According to DD-r2SCANH with spin-orbit coupling, zinc blende ZnS has a DD-r²SCANH direct–fundamental gap difference Eg,dir − Eg of 0.00 eV. According to r²SCAN, the (210) surface of NdPt3 (space group Pm-3m) has a WF of 3.8 eV. At the r2SCAN+rVV10 level, HoSbTe3 (space group #160) shows an atomic volume of 33 Å³ per atom. According to r²SCAN, Sc4TeS2 (space group Pnma) (no spin) has a crystal density of 4.31 g/cm3, an E_coh of 5.06 eV per atom and a density of states at the Fermi energy of 0.507 per eV per atom. At the the study of adsorption in HSE06+D4 (starting from r2SCAN's structures) level, the AgAsIn2Se2 (010) surface (space group #9) (slab: large) shows a ΔE_ads(CO) at the HSE06-D4 level of -0.36 eV. According to r²SCAN, VCuAl2 (space group P4/mmm) (remark: the magnetic order is undecided) has a net magnetization of 0.0 Bohr magnetons per atom. At the r²SCAN level, Ag2EuLiP2 (space group #164) shows an atomic volume of 18 Å³ per atom. According to r²SCAN, Co11Ga24P (space group #139) has a crystal density of 7.31 g/cm3, a decomposition energy (negative if stable) of 94 meV per atom, an E_coh of 3.56 eV per atom and a density of states at the Fermi energy of 0.45 per eV per atom. At the r²SCAN level, CoGa4Ge2Lu2 (space group #139) shows a bulk modulus of 97 GPa. According to r2SCAN+rVV10, orthorhombic zinc tin nitride (space group #33) has a crystal density of 6.59 g/cm3, a decomposition energy (negative if stable) of -107 meV per atom and an E_coh of 3.84 eV per atom. At the r²SCAN level, Nb15PtC8 (space group Cm) shows a modulus of rigidity (G) of 116 GPa and a modulus of elasticity of 298 GPa. At the G0W0 from r2SCAN (with r2SCAN's spin-orbit coupling added) level, BaGe7N10 (space group #7) shows a calculated smallest direct gap from G0W0 with spin-orbit coupling of 4.28 eV and a calculated G0W0+SOC direct–fundamental gap difference of 0.12 eV. According to r²SCAN, the Cu6NbS8Ta (111) surface (space group #115) has a surface energy γ of 0.7 J/m^2. At the r²SCAN level, a dilute F impurity in C4Nb4Ta (space group #87) shows a solution energy of F on the C site of -1.83 eV, a ΔH_sol(F on C site) at saturation of 2.20 eV and a volume change per F atom substituting for C of 2.7 Å^3. At the r²SCAN level, Al32O (space group #221) (spin polarization neglected) shows a calculated electronic band gap of 0.0 eV. According to r2SCAN+rVV10, HgIn2Se3 (space group R3m) (remark: without spin-orbit coupling) has a calculated electronic band gap of 0.0 eV.